At the rMS-RPBEl level, CaMg2Pt2 (I4/mmm) shows a calculated E_g of 0.00 eV.

At the DFT-PBEsol level, V (Fd-3m) (remark: doubtful) shows an intrinsic resistivity at 300 K of 79.7 uOhm cm. As measured, V (bcc, Im-3m) has a resistivity of 20 μΩ cm (298 K).

At the DFT-PBEsol level, NiCo2In3 (P4/mmm) shows a compression modulus of 145 GPa.

According to DFT-HSE06, SrCu2Al9 (P6/mmm) has an electronic DOS in a window of about ±0.4 eV centered on the Fermi energy of 0.325 states/eV per atom.

At the DFT-PBEsol level, CsTaN2 (I-42d) shows a minimum optical phonon frequency ω_min at the Γ point (imaginary modes negative) of 18.63 cm⁻¹.

According to DFT-PBEsol, Zn2Cd2SSe2Te (Amm2) has an average electron effective mass of 0.07 m_0.

According to DFT-r2SCAN, CdSc2SeTe3 (P1) (remark: doubtful) has an average electron effective mass of 0.62 m_0.

According to DFT (LDA), Ti2NbIn (Fm-3m) has a volume of 16.9 Å³ per atom.

According to DFT-HSE06, Sc2Ni2Si (Immm) (biaxially strained by -0.75% in the (001) plane) (remark: without LO-TO splitting) has a highest-frequency Γ mode without LO–TO splitting of 384 cm⁻¹.

At the PET-OMat-S+D3(BJ) (machine-learned potential) level, KNa2Au3BiSb (R3m) (remark: without LO-TO splitting) shows a highest-frequency Γ mode without LO–TO splitting of 188 cm⁻¹.

At the r2SCAN+rVV10 level, Mg5ZnTe6 (P-31m) (+2% uniaxial strain parallel to [0001]) shows a volume of 25.9 Å³ per atom.

According to HSEsol, Rb2TlPO4 (I-42m) has an average electron effective mass of 1.72 m_0.

According to TM, Rb2TlInO4 (P2/m) (biaxially strained by -1% in the (010) plane) has a volume of 16.0 Å³ per atom.

At the CHGNet 0.3.0 (machine-learned potential) level, CaVO2 (R-3m) (remark: not the ground state) shows a compression modulus of 111 GPa.

At the DFT-HSE06 level, Li2Mg2InGaO6 (C2) shows a volume of 9.5 Å³ per atom.

At the DFT-PBEsol level, YAlSn (P-6m2) shows an elastic Debye temperature θ_D of 303.1 K.